| crystal | system | method | remark | common logarithm of the reaction rate in s⁻¹ per open site under 1 Torr of reactant gas at 400 °C | common logarithm of the reaction rate in s⁻¹ per open site under 1 Torr of reactant gas at 600 °C | common logarithm of the reaction rate in s⁻¹ per open site under 1 Torr of reactant gas at 800 °C | common logarithm of the reaction rate in s⁻¹ per open site under 1 Torr of reactant gas at 1000 °C | log10 of the first-order rate constant in s⁻¹ for barrier crossing from the adsorbed state at 400 °C |
|---|---|---|---|---|---|---|---|---|
| H-covered Si(001)-2×1 | reaction SiH3CH3(g) + H* → SiH2CH3* + H2(g) (exchange with a surface group; the two bonds swap partners) at a surface Si atom, 2.36 nm² cell | transition-state theory on r2SCAN+rVV10 | not checked against measurements | -14.2 | -10.3 | -7.8 | -6.1 | -5.2 |